Computed values

formula & symmetry & case & theory & result \\
\hline
In$_2$Sn & - & (001)-oriented film, about 7 Å thick ({110} on the underlying tetragonal axes), with Cd for the outermost In & revPBE & work function 4.0 eV \\
FeAlF$_5$ & Immm & (100) face, 7.2 Å film & RPBE & electron affinity 3.7 eV \\